Computed values

Zr(NMe2)4 adsorbed on clean Cu(100), undissociated, 0.99 molecules/nm² | r2SCAN+rVV10 (remark: this method missed its lab check) | adsorption energy, defined as E(adsorbate/surface) − E(surface) − E(free adsorbate) -2.41 eV
one Cs atom on suspended single-layer 1H-WSe2 with two adjacent Se2 double vacancies, each an empty column, adatom at its adsorption site, supercell with 77 sheet atoms | HSE06+rVV10 on r2SCAN+rVV10 geometries | highest occupied level relative to vacuum on the atom side -4.49 eV | ε_LUMO relative to E_vac on the atom's side -3.60 eV
decomposition of AlCl3* to AlCl2* + Cl* over Al/Ir-terminated IrAl(110) in the presence of coadsorbed PF3 (2.9 nm⁻²), supercell area of 1.02 nm² | optB88-vdW//rev-vdW-DF2 (remark: the same calculation in rev-vdW-DF2 missed its lab check on clean surfaces' barriers; the clean surface's value is doubtful) | change in transition-state energy from the clean surface, with both energies relative to the gas -0.03 eV
N on C's site near the interface of nitrided SiO2 on the polar faces of 4H-SiC, interface 1 of nitrided SiO2 on Si-face 4H-SiC (0001), 1.4 Å into the 4H-SiC | HISS (remark: one site in one model; a metastable level in HSE06; the same calculation in HSE06 missed its lab check) | ε(0/-1) − E_VBM, 4H-SiC 3.35 eV